1. Pt<sub>3</sub>Se<sub>10</sub>Zr<sub>2</sub> in P-3m1, neutral vacancy on the platinum sublattice (V<sub>Pt</sub>) (site 2 of 2), 45-atom cell, chemical potentials of the pure elements: DFT-r2SCAN (remark: doubtful: it includes the strain energy of another functional's geometry) defect formation energy 3.6 eV
2. In8As7Sb in R3, neutral As-on-In antisite (site 1 of 4), 32-atom cell, from the pure elements: DFT-PBEsol defect formation energy 0.9 eV
3. NbTa<sub>4</sub>W<sub>11</sub> in P-4m2, neutral vacancy on the tantalum sublattice (V<sub>Ta</sub>) (next to 8 W), 32-atom cell, chemical potentials of the pure elements: DFT-HSE06 (remark: doubtful: it includes the strain energy of another functional's geometry) defect formation energy 5.1 eV
4. Na2PbMnCl6 in R3, neutral Mn-on-Cl antisite (site 2 of 2), 30-atom cell, from the pure elements: DFT-r2SCAN defect formation energy 5.2 eV
5. HgLi<sub>2</sub>Se<sub>4</sub>Si in I-42m, neutral vacancy on the selenium sublattice (V<sub>Se</sub>), 32-atom cell, chemical potentials of the pure elements: DFT (LDA) (remark: doubtful: it includes the strain energy of another functional's geometry) defect formation energy 2.5 eV
6. In4Ga2P5As in Cm, neutral In vacancy (site 1 of 4), 36-atom cell, from the pure elements: DFT (LDA) (remark: doubtful: it includes the strain energy of another functional's geometry) defect formation energy 3.8 eV
7. C<sub>2</sub>Hf<sub>2</sub>N<sub>3</sub>Ti<sub>3</sub> in Imm2, neutral vacancy on the nitrogen sublattice (V<sub>N</sub>) (site 2 of 3), 50-atom cell, chemical potentials of the pure elements: DFT-HSE06 (remark: doubtful: it includes the strain energy of another functional's geometry) defect formation energy 2.5 eV
8. CCo<sub>2</sub>MgRh in P4/mmm, neutral magnesium on the rhodium site (Mg<sub>Rh</sub>), 30-atom cell, chemical potentials of the pure elements: DFT-PBEsol defect formation energy 0.9 eV
9. OSc<sub>2</sub>Zr in Cmmm, neutral vacancy on the scandium sublattice (V<sub>Sc</sub>), 36-atom cell, chemical potentials of the pure elements: MACE-MPA-0 (machine-learned potential) defect formation energy 1.7 eV
10. Al<sub>3</sub>As<sub>4</sub>In<sub>3</sub>P<sub>2</sub> in P3m1, neutral indium on the aluminum site (In<sub>Al</sub>) (next to 4 P), 48-atom cell, chemical potentials of the pure elements: SevenNet-l3i5 (machine-learned potential) defect formation energy 0.5 eV
11. Sr3TiAl2O9 in P-3m1, neutral Al vacancy, 45-atom cell, from the pure elements: optB88-vdW (remark: doubtful: it includes the strain energy of another functional's geometry) defect formation energy 13.4 eV
12. GaRu<sub>3</sub>Ti<sub>2</sub> in P4/mmm, neutral vacancy on the ruthenium sublattice (V<sub>Ru</sub>) (next to 8 Ti), 24-atom cell, chemical potentials of the pure elements: MACE-MPA-0 (machine-learned potential) defect formation energy 2.9 eV
13. ScPdGa4 in P21/m, neutral Pd-on-Ga antisite (6-fold site), 24-atom cell, from the pure elements: N12 (remark: doubtful: it includes the strain energy of another functional's geometry) defect formation energy -0.8 eV
14. HIOSr in P6<sub>3</sub>mc, neutral native iodine interstitial (I<sub>i</sub>), 32-atom cell, chemical potentials of the pure elements: DFT-PBEsol defect formation energy 2.0 eV
15. Ag<sub>7</sub>Au<sub>3</sub>In<sub>2</sub> in P3m1, neutral native gold interstitial (Au<sub>i</sub>), 48-atom cell, chemical potentials of the pure elements: MS1 (remark: doubtful: it includes the strain energy of another functional's geometry) defect formation energy 0.8 eV
16. CSSc<sub>2</sub> in R-3m, neutral vacancy on the scandium sublattice (V<sub>Sc</sub>), 28-atom cell, chemical potentials of the pure elements: r²SCAN+rVV10 (remark: doubtful: it includes the strain energy of another functional's geometry) defect formation energy 8.0 eV
17. AlAs<sub>5</sub>B<sub>2</sub>Ga<sub>2</sub> in R3m, neutral vacancy on the gallium sublattice (V<sub>Ga</sub>) (site 1 of 2), 30-atom cell, chemical potentials of the pure elements: MACE-MPA-0 (machine-learned potential) defect formation energy 1.5 eV
18. N3 Nb1 Ti1 W1 in P3m1, neutral Nb-on-Ti antisite, 24-atom simulation cell, with respect to the elemental phases: DFT-HSE06 (remark: doubtful: it includes the strain energy of another functional's geometry) defect formation energy 0.6 eV
19. Mo<sub>5</sub>Nb<sub>5</sub>W<sub>2</sub> in C2/m, neutral vacancy on the niobium sublattice (V<sub>Nb</sub>) (next to 6 Mo, 6 Nb and 2 W), 36-atom cell, chemical potentials of the pure elements: BEEF-vdW (remark: doubtful: it includes the strain energy of another functional's geometry) defect formation energy 3.9 eV
20. Mg3Cu2Zn2P4 in P-3m1, neutral Cu-on-Zn antisite, 33-atom cell, from the pure elements: DFT-PBEsol defect formation energy -0.1 eV
21. chalcopyrite AlAs<sub>2</sub>Ga, neutral gallium on the arsenic site (Ga<sub>As</sub>), 40-atom cell, chemical potentials of the pure elements: DFT-r2SCAN defect formation energy 3.0 eV
22. Al<sub>4</sub>Ca<sub>5</sub> in C2/m, neutral vacancy on the aluminum sublattice (V<sub>Al</sub>) (next to 1 Al), 36-atom supercell, Al-rich conditions: r²SCAN+rVV10 (remark: doubtful: it includes the strain energy of another functional's geometry) defect formation energy 0.9 eV
23. CSi<sub>7</sub>Sn<sub>2</sub> in R3m, neutral vacancy on the tin sublattice (V<sub>Sn</sub>) (next to 3 C and 1 Si), 40-atom cell, chemical potentials of the pure elements: DFT-PBEsol defect formation energy 3.9 eV
24. Ag<sub>2</sub>Al<sub>7</sub>La<sub>3</sub> in R-3m, neutral vacancy on the lanthanum sublattice (V<sub>La</sub>) (20-fold site), 48-atom cell, chemical potentials of the pure elements: DFT-HSE06 (remark: doubtful: it includes the strain energy of another functional's geometry) defect formation energy 3.6 eV
25. ZrPdAg in P63/mmc, neutral Zr-on-Pd antisite, 36-atom cell, from the pure elements: PET-OMat-S (machine-learned potential) (remark: doubtful: the cell's symmetry or starting geometry may have kept it from a lower structure) defect formation energy 2.0 eV
26. Sn3S2Se4, neutral Sn vacancy (next to 1 S and 5 Se) in a sheet, 27-atom cell, from the pure elements: DFT-PBEsol defect formation energy 2.5 eV
27. As<sub>4</sub>Cd<sub>2</sub>GeSn in I-42m, neutral cadmium on the tin site (Cd<sub>Sn</sub>), 32-atom cell, chemical potentials of the pure elements: DFT-r2SCAN defect formation energy 0.7 eV
28. Co<sub>2</sub>RuTa in I4/mmm, neutral vacancy on the tantalum sublattice (V<sub>Ta</sub>), 32-atom cell, chemical potentials of the pure elements: DFT-PBEsol defect formation energy 4.5 eV
29. Ge<sub>3</sub>Sb<sub>2</sub>SeTe<sub>5</sub> in Cm, neutral copper interstitial defect (Cu<sub>i</sub>), 33-atom cell, chemical potentials of the pure elements: rVV10 defect formation energy 1.1 eV
30. PtSe<sub>4</sub>Zr in C2/m, neutral native platinum interstitial (Pt<sub>i</sub>), 36-atom cell, chemical potentials of the pure elements: PET-OMat-S+D3(BJ) (machine-learned potential) defect formation energy 0.5 eV
31. TaCo in P63/mmc, neutral Co-on-Ta antisite (16-fold site), 36-atom cell, Co-rich: DFT-PBEsol defect formation energy 0.4 eV
32. sodium sulphite in P-3, neutral sodium on the sulfur site (Na<sub>S</sub>), 36-atom cell, chemical potentials of the pure elements: DFT-r2SCAN defect formation energy 6.5 eV